Computed values

crystal & space group & case & theory & remark & result \\
\hline
RbPO$_3$ (rubidium polyphosphate) & Cmcm & (110) face & r2SCAN & - & surface energy 0.03 J/m² \\
VMnBO$_4$ & Pnma & - & r²SCAN+U & the magnetic order is undecided & largest atomic moment 4.13 μB; magnetisation 0.00 T; lead of parallel spins over the best other order -30.8 meV per magnetic atom \\
Al$_3$Er$_2$N$_5$ & Pca2$_1$ & - & r2SCAN & 4f levels left out & theoretical band gap 0.93 eV \\
AlFe$_2$C & P6$_3$/mmc & - & r2SCAN & - & largest atomic moment 1.61 μB; magnetisation 0.00 T; size of the spin polarisation at Fermi level 0.00 %; lead of parallel spins over the best other order -57.9 meV per magnetic atom \\
ZnMnVN3 & C2221 & - & r2SCAN & - & formation energy -0.71 eV per atom \\
Chevrel-phase Mo$_6$YSe$_8$ & - & - & r2SCAN & - & shear modulus 39 GPa; Young's modulus 100 GPa \\
D03 Fe3Ga & Fm-3m & (110) surface & r2SCAN & - & work function 4.73 eV \\
TiFeN & P4/nmm & - & r2SCAN & - & formation energy -1.21 eV per atom \\
GaO (gallium(II) oxide) & Pnnm & non-spin-polarized & r²SCAN+U & - & density 4.81 g/cm³ \\
HgBi$_2$Se$_4$ & R$\bar{3}$m & - & r²SCAN+D4 & - & density 8.04 g/cm³; energy above competing phases 40 meV/atom \\
IrNi$_3$O$_6$ & R3 & - & r2SCAN & - & density 7.94 g/cm³; energy above competing phases 36 meV/atom; cohesive energy 4.85 eV/atom \\
Mg2NiSn & P63/mmc & - & r2SCAN & - & density 5.17 g/cm³; energy above competing phases 31 meV/atom; cohesive energy 3.05 eV/atom; states at Fermi level 0.28 per eV per atom \\